## single Ru adatom on the Ta_0.75Mg_0.25 top layer of Ta(110)
r²SCAN+rVV10 results
remark: the adatom is metastable, as it's lower once it enters or rearranges the surface; the added element's arrangement is assumed
shortest adatom–Ta bond length at the global-minimum site: 2.45 Å
zad − z_top(clean) at the lowest-energy site: 1.09 Å
net atomic charge from Bader analysis at the most stable site: -1.25 e
magnitude of the adatom's Hirshfeld magnetic moment (spin only) at the lowest-energy site: 0.00 μ_B